DFT results

According to r2SCAN, LiMo2S4F (space group R-3m, no. 166) has a density ρ of 4.20 g/cm³, an energy relative to competing phases of 28 meV per atom and an atomization energy per atom of 4.69 eV per atom. According to PBE, Tm4Nb2O11 (space group C2/m) has a heat of formation of -3.26 eV per atom. At the r2SCAN level, Ta2ReCo (space group Fm-3m, no. 225) (spin-unpolarized) shows a heat of formation of -0.17 eV per atom. According to r2SCAN, FeSnGe (space group P4/mbm, no. 127) has a density ρ of 8.12 g/cm³, an atomization energy per atom of 3.77 eV per atom and a DOS at E_F of 0.188 per eV per atom. At the r²SCAN+rVV10 level, TaVO4 (space group P21/c, no. 14) shows a heat of formation of -2.98 eV per atom. According to r2SCAN, Ca2MnAlO5 (space group Ima2) has a heat of formation of -2.98 eV per atom. At the r2SCAN level, CuFeCl4 (space group P-42c, no. 112) shows a calculated band gap of 0.87 eV. According to PBE, Y2Co7 (space group R-3m, no. 166) has a net spin moment of 0.98 μB per atom. Experimentally, Y2Co7 (phase not stated) has a saturation moment per atom of 0.822 μB.